First-principles data

r2SCAN+rVV10 predicts that Er-doped orthorhombic Pbcn HfO2 with 6.25% of cation sites doped and charge-compensating O vacancies on 1.56% of O sites (in-plane cell vectors of the polar phase's (001) plane scaled by -2% biaxial strain, own orientation of lowest energy, one special quasi-random Hf30Er2O63 cell) (remark: not checked against measurements) has a shortest pseudocubic lattice parameter of 4.931 angstrom, an intermediate pseudocubic lattice parameter of 5.139 angstrom and a long-axis lattice parameter of the pseudocubic cell of 5.682 angstrom.
DFT (LDA) predicts that P42/nmc HfO2 containing 3.12 cation% Mg, compensating O vacancies on 1.56% and further uncompensated O vacancies on 1.56% of the O sites (stress-free, Hf31MgO62 SQS supercell, one configuration) (remark: not checked against measurements; the atoms moved further after the cell was relaxed, which leaves some stress) has a shortest pseudocubic lattice parameter of 5.004 angstrom, an intermediate pseudocubic lattice parameter of 5.006 angstrom and a long-axis lattice parameter of the pseudocubic cell of 5.095 angstrom.
hybrid DFT (HSE06) gives the monoclinic P21/c structure of ZrO2 doped with aluminum on 12.5% of the cation sites, compensated by vacancies on 3.12% of the O sites, the dopants being clustered on neighbouring sites (no applied stress or strain, modeled with a Zr28Al4O62 cell) (remark: not checked against measurements) a shortest pseudocubic lattice parameter of 5.122 angstrom, an intermediate pseudocubic lattice parameter of 5.135 angstrom and a long-axis lattice parameter of the pseudocubic cell of 5.294 angstrom.
DFT-PBEsol gives Ba-substituted polar orthorhombic Hf0.5Zr0.5O2 with Ba on 3.12% of cation sites and 1.56% of the O sites vacant to compensate it (in-plane cell vectors of the polar phase's (111) plane scaled by +1% biaxial strain, own orientation of lowest energy, one special quasi-random Zr16Hf15BaO63 cell) (remark: not checked against measurements) a shortest pseudocubic lattice parameter of 5.060 angstrom, an intermediate pseudocubic lattice parameter of 5.097 angstrom and a long-axis lattice parameter of the pseudocubic cell of 5.284 angstrom.
DFT-PBEsol predicts that antipolar orthorhombic (Pbca) Hf0.75Zr0.25O2 with Si on 3.12% of the cation sites (stress-free, one quasi-random Hf23Zr8SiO64 cell) (remark: not checked against measurements) has a shortest pseudocubic lattice parameter of 4.989 angstrom, an intermediate pseudocubic lattice parameter of 5.051 angstrom and a long-axis lattice parameter of the pseudocubic cell of 5.209 angstrom.
DFT (r2SCAN) gives Y-substituted polar orthorhombic HfO2 with Y on 6.25% of cation sites and 1.56% of the O sites vacant to compensate it (in-plane cell vectors of the polar phase's (001) plane scaled by -1% biaxial strain, own orientation of lowest energy, one special quasi-random Hf30Y2O63 cell) (remark: not checked against measurements) a shortest pseudocubic lattice parameter of 4.995 angstrom, an intermediate pseudocubic lattice parameter of 5.121 angstrom and a long-axis lattice parameter of the pseudocubic cell of 5.208 angstrom.
DFT (LDA) predicts that polar orthorhombic Hf0.5Zr0.5O2 (S.G. 29, Pca21), 3.12% O site vacancies, uncompensated (in-plane cell vectors of the polar phase's (111) plane scaled by 0% biaxial strain, own orientation of lowest energy, one special quasi-random Hf16Zr16O62 cell) (remark: not checked against measurements) has a shortest pseudocubic lattice parameter of 4.990 angstrom, an intermediate pseudocubic lattice parameter of 5.002 angstrom and a long-axis lattice parameter of the pseudocubic cell of 5.195 angstrom.
r2SCAN+rVV10 predicts that the antipolar Pbca phase of Hf0.5Zr0.5O2 with Sc substituted on 12.5% of the cation sites and 3.12% of the O sites vacant for charge compensation (in-plane cell vectors of the polar phase's (001) plane scaled by -2% biaxial strain, own orientation of lowest energy, one special quasi-random Hf14Zr14Sc4O62 cell) (remark: not checked against measurements) has a shortest pseudocubic lattice parameter of 4.943 angstrom, an intermediate pseudocubic lattice parameter of 5.111 angstrom and a long-axis lattice parameter of the pseudocubic cell of 5.229 angstrom.
DFT (LDA) predicts that m-phase HfO2 (P21/c), Ca dopant at 3.12% of cation sites, O vacancies at 1.56% (charge-compensating) and 3.12% (uncompensated) of O sites (stress-free, Hf31CaO61 SQS supercell, one configuration) (remark: not checked against measurements; a structure wasn't relaxed in its final electronic state) has a shortest pseudocubic lattice parameter of 5.052 angstrom, an intermediate pseudocubic lattice parameter of 5.136 angstrom and a long-axis lattice parameter of the pseudocubic cell of 5.215 angstrom.
r2SCAN+rVV10 predicts that polar orthorhombic (Pca21) HfO2 with Gd on 12.5% of the cation sites and compensating vacancies on 3.12% of the O sites (clamped to the polar phase's (001) plane at 0% biaxial strain, in its own lowest orientation, one quasi-random Hf28Gd4O62 cell) (remark: not checked against measurements) has a shortest pseudocubic lattice parameter of 5.065 angstrom, an intermediate pseudocubic lattice parameter of 5.120 angstrom and a long-axis lattice parameter of the pseudocubic cell of 5.256 angstrom.